Calculated properties

Within r²SCAN with HSE06 band edges, ErSb on Cd2SeTe(110) (remark: this method failed a lab check: a barrier's change between two contacts on one III–V crystal; this method failed a lab check: a barrier's change between two nitrides or other such compounds on Si or Ge; 4f levels left out) is found to have an n-type Schottky barrier height of -0.310 eV and a p-type Schottky barrier height of 1.41 eV. AlP(110) covered by Cu3Sn(100) was studied in r²SCAN+rVV10 with HSE06 band edges (remark: this method failed a lab check: a barrier's change between two metals on one substrate), where its n-type Schottky barrier height equals 0.630 eV and its p-type Schottky barrier height equals 1.64 eV.